Crystal & Symmetry & Case & Theory & Remark & Result \\
\hline
gaseous InHBr & - & name: bromohydridoindium & ωB97M-V//ωB97X-D3(BJ) & - & In 5p component of the MO emptied upon vertical ionization 31 %; In 5s component of the MO emptied upon vertical ionization 30 %; Br 4p component of the MO emptied upon vertical ionization 17 %; H 1s component of the MO emptied upon vertical ionization 16 %; hole-orbital weight outside the occupied free-atom shells (vertical ionization) 7 %; r_rms (ionized orbital, vertical ionization) 2.0 Å \\
the gas-phase reaction Si(CH3)2(N(CH3)2)2 + SiCl(OSiH3)3 → SiCl(CH3)2(N(CH3)2) + Si(OSiH3)3(N(CH3)2) & - & second reactant: a molecular model of a chloride; surface modeled: silica & ωB97X-D3(BJ) & - & r(Si–N) of the reacting bond in the first reactant 1.73 Å; Mayer bond order of the first reactant's reacting silicon–nitrogen bond 1.09; Hirshfeld atomic charge on silicon in reactant 1 0.43 e; R_Si–Cl (reacting bond in reactant 2) 2.06 Å; Mayer bond order of the reacting Si-Cl bond in the second reactant 1.12; Hirshfeld atomic charge of Si at the reaction center in reactant 2 0.57 e \\
Ta & Im-3m & jump of one solute Ir atom into a neighboring Ta vacancy, 2.86 Å jump with fractional vector 0.5, 0.5, 0.5 & RPBE + a wind-force scattering model & the same calculation in r2SCAN missed its lab check; its sign is often wrong in transition metals & K (= Z*w·ρ, j ∥ jump direction, negative along the electron flow) 68 μΩ cm \\
amorphous InGaZnO4 & - & O atom (bonded to 2 In and 1 Ga; 3.83 Å from the defect) at an O vacancy holding one H (charge -1; as H on metal; the missing O was bonded to 3 In; nearest metals In at 1.9 Å, In at 2.0 Å, In at 2.2 Å, Zn at 3.0 Å and In at 3.1 Å) & DFT-r2SCAN & not checked against measurements; a learned potential made the glass; it may ionize in a larger cell; metals trap two of the electrons, and in HSE06 such forms are almost never as stable as charge +1; without the cell's charged background, about 0.2 eV higher per unit of positive charge; with the core hole its sign may differ & initial-state O 1s core-level binding energy shift relative to the O average in the defect-free film 0.28 eV; ΔEB(O 1s, initial state) with respect to the same site in the defect-free cell 0.09 eV \\
gas-phase dissociative ionization e⁻ + Zn(allyl)Me → ZnMe + allyl⁺ + 2 e⁻ & - & - & PBE0-D3(BJ)//ωB97X-D3(BJ) & not checked against measurements & thermodynamic threshold (T = 0 K) 10.50 eV \\
an extra Mo atom in amorphous W2C & - & relaxed from the largest voids, mean over sites & RPBE on r²SCAN geometries & the same calculation in r2SCAN missed its lab check; a learned potential made the glass; single hops understate the barrier to diffusion & lowest hopping barrier (single jump) 2.44 eV; solution energy at the transition state of the lowest-barrier hop (bulk Mo reference) 3.22 eV \\
reaction CH₂CH₂I* + O* → CH₂ICH* + OH* on the Ru(0001) surface & - & - & harmonic transition-state theory on optB88-vdW//rev-vdW-DF2 & the same calculation in rev-vdW-DF2 missed its lab check on barriers; only an estimate, as no saddle converged; a reactant or product has no intact minimum & log10 of the backward rate constant in site⁻¹ s⁻¹ at 300 °C and unit coverages 10.1 \\
gas-phase reaction As(NEt2)3 → As(NHEt)(NEt2)2 + C2H4 & - & - & r²SCAN-D4//PBE0-D3(BJ) & not checked against measurements & reaction enthalpy at 298 K 75.8 kJ mol⁻¹ \\
fragmentation of an isolated Si₃H₈ molecule into Si₂H₅⁻ and SiH₃ upon electron attachment & - & - & PBE0-D3(BJ)//ωB97X-D3(BJ) & not checked against measurements & thermodynamic threshold (T = 0 K) 1.37 eV \\
CH₂C(O)CHC(CH₂)O(a) → CH₂C(O)CHC(CH)O(a) + H(a) on the Pt(111) facet & - & - & rev-vdW-DF2 & - & transition-state C–H bond length for the bond being broken 1.53 Å; imaginary frequency of the transition state (magnitude, rigid slab) 734 cm⁻¹; Q_ads^TS (Bader, net) -0.29 e; ZPE difference between transition state and initial state -0.15 eV \\
SiO₂ with an amorphous structure & - & reaction Si-O + HBr → Si-Br + H-O of one molecule with one Si-O bond, attack on Si bonded to 4 O, cleaving one typical 1.61 Å bond to O that bridges 2 Si at 158° & r²SCAN on r²SCAN+rVV10 geometries & not checked against measurements; a learned potential made the glass & initial-state energy (molecule next to the bond) referenced to the free gas and the bare glass -0.01 eV \\
amorphous Si₃N₄ with 4.3 NH₂ and 4.3 NH per 100 Å² of surface & - & reaction [C5H7O2]* + MoCl5 → Cl* + [C5H7O2]MoCl4 at a full inhibitor layer of acetylacetone (enol) (bound by Hacac + NH2* → C5H7O2* + NH3; 3.4 per nm²), less one molecule per cell,, A = 1.16 nm², P = 10 Pa & transition-state theory on HSE06-D3(BJ)//r²SCAN+rVV10 & not checked against measurements; its edge-sharing tetrahedra may be unusually reactive; one patch of a glass that a learned potential made; the slab has a lower form; with estimated vibrations & log10 of the forward rate constant from the adsorbed state (s⁻¹) at 400 °C -12.9 \\
an adatom of N on free-standing monolayer 2H-MoS2 & - & - & r²SCAN+rVV10 & the same atoms are lower as another defect; not checked against measurements & formation energy for charge state q = 0, with N₂ gas as the source 3.67 eV \\
adsorbate-free Ir (111) facet & - & surface Ir atom (bonded to H and 9 Ir, and to Si of the adsorbate; 0.2 Å above the adsorbate-free surface's top heavy atom; one of 2 alike) beside reacted SiH3 (split into SiH (on Ir) and 2 × H (on Ir)), adsorbed at an areal density of 0.98/nm² & PBEsol ΔSCF on r²SCAN+rVV10 geometries & its lab check passed, but had no case like this; other products may be lower & Ir 4f7/2 XPS peak position on a Fermi-referenced binding-energy scale calibrated with one measured line 60.71 eV; Ir 4f7/2 CLS relative to the substrate component -0.10 eV \\
Σ13 (320)[001] symmetric tilt grain boundary in fluorite CoSi2 & - & - & DFT-r2SCAN & not checked against measurements; a lower structure may exist; may depend on the cell's size & interfacial energy of the grain boundary 1.078 J m-2; V_exc per unit area -0.06 Å \\
gas-phase reaction CH3CH2CH2CH2CH3 → CH3CH2CH2CH2 + CH3 & - & - & PBE0-D3(BJ) & not checked against measurements & reaction enthalpy at 298 K 363.6 kJ mol⁻¹; ΔrS at 298 K, 1 bar 182 J/(mol K) \\
amorphous indium gallium oxide with an atomic In:Ga ratio of 1:5 & - & O atom (neighbours Ga at 1.82 Å (which has 3 O), Ga at 2.04 Å (5 O), In at 2.14 Å (5 O); 3.03 Å from the defect) at an O vacancy (charge +1; the missing O was bonded to 3 Ga; nearest metals Ga at 1.8 Å, Ga at 2.2 Å, Ga at 2.4 Å, Ga at 3.4 Å and Ga at 3.5 Å) & DFT-r2SCAN & not checked against measurements; a learned potential made the glass; this form is never the stable one in HSE06 & isotropic ¹⁷O hyperfine constant a_iso -33.2 MHz; ¹⁷O hyperfine principal value (smallest in magnitude) -20.9 MHz; intermediate-magnitude principal value of the ¹⁷O hyperfine tensor -21.3 MHz; ¹⁷O hyperfine principal value (largest in magnitude) -57.4 MHz \\
3C-SiC & F4̄3m, no. 216 & magnesium-on-carbon substitution, growth conditions chosen to minimise the dopant's formation energy, chemical potentials of -0.31 eV (Mg) and -0.59 eV (C) referenced to the elements & r²SCAN with HSE06 band edges & not converged with the cell's size; an unsure finite-size correction; not checked against measurements & formation energy in the +4 charge state with the Fermi level at the valence band maximum 3.53 eV; formation energy in the +3 charge state with the Fermi level at the valence band maximum 4.28 eV \\
hydroxylated monoclinic HfO2(-111), with 2.3 terminal OH and 2.3 bridging OH per nm² & - & C atom (in C8H13HfO; bonded to H, 2 C and Hf; one of 4 alike) of the adsorbed product of the step O-H* + Hf(MeCp)2Me(OMe) → O-Hf(MeCp)Me(OMe)* + MeCpH, coverage 0.76 per nm² & r²SCAN+rVV10 & the product may have lower forms & d(C–H) 1.08 Å; d_min(C–C) 1.41 Å; maximum C–C bond length 1.42 Å; d(C–Hf) 2.53 Å; Δz above the uppermost heavy atom of the adsorbate-free surface 2.9 Å \\
hydroxylated rutile SnO2(110), with 4.7 terminal OH and 4.7 bridging OH per nm² & - & reaction O-H* + InCl3 → O-InCl2* + HCl (first ligand exchange), 1.29 nm² cell & r²SCAN+rVV10 & this method missed its lab check on barriers; other bonds change too; sensitive to the slab's thickness & energy barrier measured from the adsorbed state 1.08 eV; ETS relative to separated reactants -0.77 eV; ΔE‡_rev (adsorbed products) 0.06 eV; max(Ej − Ei) over all states i and later states j of the reaction path, including the desorbed state 1.30 eV \\
the reaction C2H4* + O* → CH2CH* + OH* on Mo(110) & - & - & rev-vdW-DF2 & not checked against measurements & reaction energy E_rxn, non-interacting separate adsorbates 0.64 eV \\
layered hexagonal (held flat) Al0.67Sc0.33N with Ga on 33.3% of the cation sites & - & stress-free, one quasi-random Sc16Al16Ga16N48 cell & DFT-PBEsol & not checked against measurements & relative energy with respect to the wurtzite phase 121.6 meV per formula unit \\
Mo interstitial in a-Zn₂SiO₄ & - & +3 charge state, Fermi level at the middle of the gap, averaged over supercells using the most stable site in each & HSE06 on r²SCAN geometries & not checked against measurements; a learned potential made the glass & formation energy with μ_Mo set to the energy of an isolated Mo atom -6.26 eV \\
rock salt AlN with Mg on 4.17% of the cation sites and O on 4.17% of the anion sites & - & stress-free, one quasi-random Al46Mg2N46O2 cell & HSE06 on r²SCAN+rVV10 geometries & the same calculation in r2SCAN+rVV10 missed its lab check & relative energy with respect to the wurtzite phase 268.1 meV per formula unit \\
diffusion of the Si vacancy along the (103)[010] symmetric tilt grain boundary in C11b WSi2 & - & - & RPBE & not checked against measurements & migration energy barrier in the [010] direction 1.08 eV; migration energy barrier in the [3̄01] direction 1.51 eV; lowest activation energy for migration along the boundary minus that in the bulk 0.46 eV; migration barrier in the easiest direction minus the bulk's, plus the segregation energy -0.98 eV \\
the gas-phase reaction B(OiPr)3 + HF → BF(OiPr)2 + iPrOH & - & - & ωB97M(2)//PBE0-D3(BJ) & not checked against measurements; the barrier from the reactants' complex may be much higher & enthalpy of activation at 298 K (one step, relative to separated reactants) 68.5 kJ mol⁻¹ \\
surface reaction Hf(NH)Br₂(ads) → Hf(HBr)NBr(ads) on HfN(100) with Hf/N termination & - & - & optB88-vdW//rev-vdW-DF2 & the same calculation in rev-vdW-DF2 missed its lab check; the program warned about an electronic state; probably too high; only an estimate, as no saddle converged & forward barrier Ea,fwd, referenced to the adsorbed reactant 3.18 eV \\
Si-O bond breaking by HF₂⁻(aq) in SiO₂ modeled as a Si(OSiH₃)₂(OH)-OH cluster & - & associative attack at 1 molar etchant, with 3 more water molecules included explicitly & ωB97M-V/SMD//B3LYP-D4 & this method missed its lab check & reactant-complex free energy at 25 °C, referenced to the free reactants 11.2 kJ mol⁻¹; ΔG of TS1 for Si-F bond formation at 25 °C with respect to the separate reactants 49.2 kJ mol⁻¹; G(first intermediate, adduct) − G(separated reactants) at 25 °C 29.5 kJ mol⁻¹; relative Gibbs energy of TS2 (2 H transfers, 25 °C, separated reactants = 0) 42.7 kJ mol⁻¹; second-intermediate free energy referenced to the free reactants (adduct, 25 °C) 31.2 kJ mol⁻¹; product-complex free energy at 25 °C, referenced to the free reactants 11.9 kJ mol⁻¹ \\
neutral O atom interacting with a neutral Ge atom in vacuum & - & minimum-energy electronic state among those found & scalar-relativistic r²SCAN & - & gap from the lowest to the next electron configuration found with the atoms 0.15 Å apart 0.51 eV; gap from the lowest to the next electron configuration found with the atoms 0.2 Å apart 0.98 eV; gap from the lowest to the next electron configuration found with the atoms 0.3 Å apart 0.92 eV; gap from the lowest to the next electron configuration found with the atoms 0.45 Å apart 0.80 eV; gap from the lowest to the next electron configuration found with the atoms 0.5 Å apart 0.13 eV; gap from the lowest to the next electron configuration found with the atoms 0.6 Å apart 0.59 eV \\
θ-CuAl₂(001) slab with Al termination and an OH adsorbate layer & - & supercell area of 1.46 nm² & r²SCAN+rVV10//rev-vdW-DF2 & not checked against measurements; the surface itself rearranges; may be far too high, as forms that rebuild the surface were set aside & adsorbate formation energy averaged over the layer, 13.7 nm⁻², with chemical potentials set by H₂O(g) and H₂(g) -1.69 eV; adsorbate formation energy averaged over the layer, 15.1 nm⁻², with chemical potentials set by H₂O(g) and H₂(g) -1.63 eV \\
clean NiAl(110) slab & - & O atom (bonded to H and C) of intact adsorbed acetic acid, adsorbed at an areal density of 1.08/nm² & RPBE ΔSCF on r²SCAN+rVV10 geometries & not checked against measurements; at best metastable, as a reacted form is lower & O 1s core-electron binding energy shift (ΔCEBE) from the O with bonded neighbours H and C in AcOH vapour, once the pre-adsorption work function is added to the surface value -1.84 eV \\
a stack of α-In2Se3-type Ga2Se3 (fourfold side up), α-In2Se3-type Ga2Se3 (fourfold side down) and α-In2Se3-type Ga2Se3 (fourfold side down) (bottom to top) in AcBbA BaAcB AbBcA stacking & - & sites lettered from the bottom, anions in capitals & rev-vdW-DF2 & not checked against measurements; rough, as the gap is nearly or fully closed & atom-averaged electrostatic potential of layer 2 minus that of layer 1 (counting from the bottom) 108.1 mV; atom-averaged electrostatic potential of layer 3 minus that of layer 2 (counting from the bottom) -792.4 mV \\